DFT results

Q: What does r2SCAN shifted to the HSE06 gap give for AgAsOF4 [P21/c, monoclinic]?
A: The absorption threshold for vertical transitions at α = 1 μm⁻¹ is 4.23 eV, the calculated blueshift of the absorption onset from the bandgap is 0.57 eV, the absorption threshold for vertical transitions at α = 10 μm⁻¹ is 6.60 eV, the direct-transition absorption coefficient α(589 nm) is 0.00 per μm and the ideal PCE at 0.5 μm absorber thickness (direct transitions only) is 0.1 %.

Task: estimate the r2SCAN+rVV10 shifted to the HSE06 gap result for C8H20AlNO [P-1, triclinic].
Answer: absorption threshold for vertical transitions at α = 1 μm⁻¹ 6.33 eV, calculated blueshift of the absorption onset from the bandgap 0.26 eV, absorption threshold for vertical transitions at α = 10 μm⁻¹ 7.31 eV, direct-transition absorption coefficient α(589 nm) 0.00 per μm and ideal PCE at 0.5 μm absorber thickness (direct transitions only) 0.0 %